Computed values

GGA-PBEsol predicts that C1b NiMnSb (+1.2% axial strain in the [001] direction) has a ρ_calc of 7.917 g/cm^3, an average nearest-neighbor distance of 2.522 Å, a shortest Mn–neighbor distance in the first coordination shell of 2.522 Å, a maximum first-shell bond length around manganese of 2.522 Å and a ⟨ε⊥⟩ of -0.398 %. Measurements on unstrained NiMnSb (C1_b half-Heusler, F-43m) find a density of 7530 kg/m³, or 7.53 g/cm³.
GGA-PBEsol predicts that B1 hafnium nitride has a ρ_calc of 13.97 g/cm^3, an average nearest-neighbor distance of 2.253 Å, a cell length a of 4.507 Å and a ⟨d⟩ from the Hf site to its 6 NNs of 2.253 Å. Experimentally, it has a density of 13.8 g/cm³ and a = 4.52 Å (fcc).
GGA-PBEsol gives Hf2SiGeO8 in P2/m, no. 10 a ρ_calc of 7.708 g/cm^3, an average nearest-neighbor distance of 1.891 Å, a cell length a of 4.586 Å, a b-axis lattice constant of 2.996 Å, a unit-cell parameter c of 9.185 Å and a conventional unit-cell parameter β of 91.38 °.
GGA-PBE gives Y2MnTiO6 in P4/mmm, no. 123 a ρ_calc of 5.495 g/cm^3, an average nearest-neighbor distance of 2.052 Å, a cell length a of 3.870 Å, a unit-cell parameter c of 7.598 Å and a ⟨d⟩ from the Mn site to its 6 NNs of 1.916 Å.
GGA-PBE predicts that W2MoS9 in Cmmm, no. 65 has a ρ_calc of 3.712 g/cm^3, an average nearest-neighbor distance of 2.343 Å, a cell length a of 9.117 Å, a b-axis lattice constant of 15.78 Å, a unit-cell parameter c of 4.677 Å and a ⟨d⟩ from the S site to its 2 NNs of 2.348 Å.
PBE+D3(BJ) predicts that W2Se3Te in P-3m1 (P-3m1 order with 24% unlike pairs) has a ρ_calc of 9.695 g/cm^3, an average nearest-neighbor distance of 2.571 Å, a cell length a of 3.333 Å and a unit-cell parameter c of 26.07 Å.
GGA-PBEsol gives HgCd5Se2Te4 in P3m1, no. 156 a ρ_calc of 6.118 g/cm^3, an average nearest-neighbor distance of 2.727 Å, a cell length a of 4.504 Å, a unit-cell parameter c of 22.11 Å and a ⟨d⟩ from the Cd site to its 4 NNs of 2.765 Å.
LDA predicts that Sn2CGe in Pmn2_1, no. 31 has a ρ_calc of 6.464 g/cm^3, an average nearest-neighbor distance of 2.274 Å, a cell length a of 3.843 Å, a b-axis lattice constant of 7.908 Å, a unit-cell parameter c of 5.445 Å and an average distance from the Sn site to the atoms in its nearest-neighbour shell of 2.218 Å.